crystal; space group; method; stiffness coefficient c44 [GPa]; stiffness coefficient c55 [GPa]; stiffness coefficient c66 [GPa]
orthorhombic Fe1 Mg14 Mn1 O16; Pmmm; r²SCAN+U; 142; 136; 138